First-principles data

## Zr3GaO (space group Cmcm, #63), (010) surface
r2SCAN+rVV10 results
E_surf: 1.87 J/m²

## PbSe2 (space group I4/mcm, #140), (213) surface
r2SCAN+rVV10 results
E_surf: 0.47 J/m²